| compound | space group | case | method | remark | result |
|---|---|---|---|---|---|
| a 4-atom In cluster on hydroxylated monoclinic HfO2(-111), with 2.3 terminal OH and 2.3 bridging OH per nm² | - | unreacted with the surface | HSE06+D3(BJ)//r2SCAN+rVV10 | the same calculation in r2SCAN+rVV10 missed its lab check | energy of the heaped or upright form less the flat-lying form -0.04 eV |
| cubic C | #227 | Mg_{C}-Sn_{C} complex, charge -1, spin 1/2, about C1 symmetry, nucleus: C with 3 C at 1.49 to 1.53 Å and 1 Mg at 2.00 Å, 2.14 Å from the atom with the most spin | HSE06 | - | principal ¹³C hyperfine value (smallest in size) 139 MHz; principal ¹³C hyperfine value (middle in size) 140 MHz; principal ¹³C hyperfine value (largest in size) 246 MHz; core-polarization part of the isotropic ¹³C hyperfine coupling -41.0 MHz |
| SiO2(10-10) face of α-quartz with a vicinal silanol density of 7.6 per nm² | - | reaction O-H* + WF6 → O-WF5* + HF (first ligand exchange), 1.31 nm² supercell | r2SCAN+rVV10 | this method missed its lab check on barriers | activation barrier (from the adsorbed state) 0.54 eV; transition-state energy (relative to the separated reactants) 0.16 eV; reverse barrier (from the adsorbed products) 0.07 eV; overall barrier (largest rise from any state to a later one, desorption included) 0.57 eV |
| polar orthorhombic (Pca21) Hf0.75Zr0.25O2 with Sc on 12.5% of the cation sites and compensating vacancies on 3.12% of the O sites | - | stress-free, one quasi-random Hf21Zr7Sc4O62 cell | r2SCAN+rVV10 | - | volume per cation site 33.27 Å³; mean polar displacement of the anions from their fluorite sites 0.221 Å |
| 2H-AlN | - | Hf_{Al}-N_{i} complex, charge +1, spin 1/2, about C1 symmetry, nucleus: Al with 4 N at 1.80 to 1.86 Å, 1.8 Å from the atom with the most spin | DD-PBE0 on HSE06 geometries | - | quadrupole coupling eQVzz/h of ²⁷Al 5.92 MHz; net spin on the atom (in its Voronoi cell) 0.008 electrons |
| a-GaZnO (Ga:Zn = 5:1) | - | O atom (bonded to 3 Ga; 3.93 Å from the defect) at an O vacancy holding one H (charge +1; as H on metal; the missing O was bonded to 3 Ga; nearest metals Ga at 1.9 Å, Ga at 2.0 Å, Ga at 2.1 Å, Ga at 3.0 Å and Ga at 3.5 Å) | r²SCAN | such values missed their lab check; a learned potential made the glass | quadrupole coupling C_Q of ¹⁷O 5.02 MHz; field-gradient asymmetry η 0.43 |
| H adatom on Rh(211) precovered with 10.3 B atoms per nm² | - | supercell area of 1.07 nm² | RPBE//rev-vdW-DF2 | the same calculation in rev-vdW-DF2 missed its lab check on clean surfaces | formation energy (against H2(g)) -0.55 eV; change in adsorption energy from the clean surface (positive if weaker) -0.12 eV |
| zinc blende GaP | - | Sb_{Ga}, lowest-energy structure taken separately for each charge | HSE06 | not checked against measurements | transition level above valence band (+2/+1) 1.06 eV; pressure coefficient of the transition level's height above the valence band (+2/+1) 13 meV/GPa; pressure coefficient of the transition level's depth below the conduction band (+2/+1) -33 meV/GPa |
| otherwise bare InP(111)A-(2 × 2) surface | - | reaction H2(g) + CH3* → H* + CH4(g) (exchange with a surface group; the molecule's H atom bonds to the surface group's C atom, and the rest of the molecule stays on the surface) at a surface In atom, H adsorbed on a neighbouring P atom, 1.80 nm² slab cell | r2SCAN+rVV10 | - | zero-point correction to the activation barrier (from the adsorbed state) 0.01 eV; zero-point correction to the transition-state energy (relative to the separated reactants) 0.06 eV; zero-point correction to the adsorption energy before reaction 0.06 eV; zero-point correction to the reaction energy (from the separated reactants to the separated products) 0.15 eV |
| corundum (Al2O3) | - | Mg_{Al}, total magnetic moment 1 μB for q = 0 and 0 μB for q = -1 | HISS | from an extrapolated curve; such barriers missed their lab check, and real ones can be far lower | classical capture barrier from the configuration-coordinate curves (hole capture at charge -1) 0.02 eV; Marcus capture barrier (hole capture at charge -1) 0.03 eV |
| wurtzite GaN | #186 | Cd_{Ga}-F_{i} complex, charge -1, spin 1/2, about C1 symmetry, nucleus: N with 4 Ga at 1.94 to 1.96 Å, 2.78 Å from the atom with the most spin | HSE06 | - | principal ¹⁴N hyperfine value (smallest in size) 6.66 MHz; principal ¹⁴N hyperfine value (middle in size) 6.67 MHz; principal ¹⁴N hyperfine value (largest in size) 20.4 MHz; core-polarization part of the isotropic ¹⁴N hyperfine coupling -4.51 MHz |
| 4H-SiC | - | B_{Si}-B_{Si} complex, 4H polytype, charge -1, C1 symmetry, local vibrational mode: the 5th highest of 5, mostly of atoms other than the defect's B and B, in a phonon gap | r²SCAN | - | share of the mode's kinetic energy (on a C 1.81 Å from the defect's B) 0.33; share of the mode's kinetic energy (on a C 1.67 Å from the defect's B) 0.10; share of the mode's kinetic energy (on a nearby Si) 0.06; share of the mode's kinetic energy (on the defect's B with the longer distance to its nearest C) 0.06 |
| a-InZnO (In:Zn = 2:1) | - | O atom (bonded to 2 In and 2 Zn at 1.95 to 2.24 Å), quenched structure 8, no defects | HSE06 on r2SCAN geometries | such values missed their lab check; a learned potential made the glass | quadrupole coupling C_Q of ¹⁷O 1.93 MHz |
| adsorbate-free Ge(001)-(2×1) | - | reaction GeH4(g) → GeH3* + H* (dissociative adsorption; GeH3 goes to the B atom and H to the Ge atom) at the two atoms of one dimer (bare Ge and bare B), 2.56 nm² supercell | rev-vdW-DF2//r2SCAN+rVV10 | not checked against measurements | adsorption energy before reaction (negative if bound) -0.30 eV; reaction energy (from the separated reactants to the product, at the best site found) -1.64 eV |
| cubic BN (F-43m) doped with C on 3.12% of the N sites (2.7×10²¹ cm⁻³) | - | neutral impurities periodically arranged on sites of -43m symmetry, undoped crystal's r2SCAN cell dimensions, no spin-orbit interaction | LAK on r2SCAN geometries | the same calculation in HSE06 missed its lab check; another form is close in energy, and other methods may prefer it | optical effective mass of the holes 0.774 m_e; unscreened plasma energy 2.18 eV |
| the aqueous cleavage of the Al-O bond of AlF2(H2O)-OAl(OH)2(H2O) (a cluster model of Al2O3) by H3PO4 | - | 3 further explicit waters, etchant at 1 mol/L, a path on which the metal first binds the new group | PBE0-D3(BJ)/SMD//B3LYP-D4 | this method missed its lab check; the change with temperature is unreliable; the metal has fewer neighbors than in many solids, so may react far more easily than its film; the metal may hold too few waters; ωB97M-V's barriers on metals are below measured ones; forms with a further bridge, which can be much lower, were left out | log10 of the Eyring rate per bond in s⁻¹ (80 °C, 1 mol/L of etchant) 7.4; log10 of the Eyring rate per bond in s⁻¹ (160 °C, 1 mol/L of etchant) 8.4 |